First-principles data

Task: estimate the DFT-PBEsol result for Ru₂Ni₃Co₅ (Amm2, #38).
Answer: net magnetization 0.9 μB per atom

Q: What does DFT-r2SCAN give for Cr3CP (Cmcm) (spins alternating (100) planes)?
A: The net magnetization is 0.0 μB per atom.

Task: estimate the DFT-r2SCAN result for Ni₁₂PtFe₃ (P4/mmm, #123).
Answer: net magnetization 1.1 μB per atom

Q: What does DFT-r2SCAN give for AgRu₉Fe₂ (P4/mmm, #123) (remark: doubtful)?
A: The net magnetization is 0.1 μB per atom.

Task: estimate the DFT-PBEsol result for AuFe₂Y₃ (P4/mmm, #123) (remark: doubtful: the cell's symmetry or starting geometry may have kept it from a lower structure).
Answer: net magnetization 0.6 μB per atom

Q: What does HSE06+D3(BJ) give for VSnNb₂S₈ (Pmm2, #25) (remark: doubtful: the cells may be in different spin or electronic states, so their differences needn't come from the stated change)?
A: The net magnetization is 0.1 μB per atom.

Q: What does DFT-PBEsol give for NiCo₂Fe (I4̄m2, #119) (biaxially strained by -0.8% in the (001) plane)?
A: The net magnetization is 1.6 μB per atom.

Task: estimate the DFT-PBEsol result for CoGd₆Te₂ (P6̄2m, #189) (-3% axial strain along [0001] at fixed cross-section).
Answer: net magnetization 4.9 μB per atom

Task: estimate the DFT-PBEsol result for PtCo4Ni3 (Pmm2) (+1% biaxial strain in the (010) plane).
Answer: net magnetization 1.1 μB per atom

Q: What does DFT-HSE06 give for H4MnP3NS6 (R3)?
A: The net magnetization is 0.3 μB per atom.

Task: estimate the DFT-r2SCAN result for FeCrNb₄B₄ (P4/m, #83).
Answer: net magnetization 0.2 μB per atom

Q: What does DFT-PBEsol give for SmTeF (P4/nmm, #129)?
A: The net magnetization is 1.8 μB per atom.

Q: What does DFT-PBEsol give for MnCu2Sn (I4/mmm) (remark: not the ground state)?
A: The net magnetization is 0.0 μB per atom.
As measured, MnCu2Sn (Fm-3m) has a saturation moment per atom of 1.02 μB (printed as average moment per Mn atom).

Task: estimate the DFT-PBEsol result for Au₇Mn (Fm3̄m, #225) (in the MnRh₇ lattice).
Answer: net magnetization 0.0 μB per atom

Q: What does TPSS give for PtCo₂FeN (P4/mmm, #123) (biaxially strained by -1% in the (001) plane)?
A: The net magnetization is 1.2 μB per atom.

Task: estimate the AM05 result for MnLaSbO₆ (P312, #149) (biaxially strained by +2% in the (0001) plane).
Answer: net magnetization 0.3 μB per atom